We ran hybrid DFT (HSE06) on InVO4 [I41/a] and found that its theoretical minimum direct band gap is 3.233 eV.
When SnSSe [P21/m] (+1.6% biaxial strain in the (100) plane, other dimensions held) is calculated with B3PW91, the theoretical minimum direct band gap is 2.076 eV.
When tin bismuth tantalum oxide (Sn2BiTaO6) [Pmm2] is calculated with DFT-PBE, the theoretical minimum direct band gap is 1.694 eV.
We ran DFT-PBEsol on a sheet of Al8Te2Se5S and found that its theoretical minimum direct band gap is 1.712 eV.
When yttrium gallium aluminum nitride (YGaAl2N4) [P-42m] is calculated with GW (G0W0 from PBE), the theoretical minimum direct band gap is 3.715 eV.
When a sheet of GeBrI is calculated with DFT-PBE, the theoretical minimum direct band gap is 2.787 eV.
When indium aluminum nitride (In2AlN3) [I-4m2] is calculated with PBE+D3, the theoretical minimum direct band gap is 0.543 eV.
We ran DFT-PBE on lead cadmium fluoride (PbCdF4) [P4/mmm] (-1.5% [110] uniaxial strain) and found that its theoretical minimum direct band gap is 3.577 eV.
When indium silver copper chloride (In2AgCuCl8) [P-4] (at the lattice parameters of Sc2AgCuCl8) is calculated with HSEsol, the theoretical minimum direct band gap is 2.906 eV.
When magnesium cadmium oxide (MgCd2O3) [P-3m1] (-1% (0001) biaxial strain) is calculated with HSE06@PBE, the theoretical minimum direct band gap is 1.892 eV.
We ran PBE+D3(BJ) on ordered Sc2Se1.5Te1.5 [P2/m] and found that its theoretical minimum direct band gap is 0.466 eV.
When potassium tantalum niobium oxide (K3Ta2NbO9) [P4/mmm] (+2% (110) biaxial strain) is calculated with HSE06@PBE, the theoretical minimum direct band gap is 3.993 eV.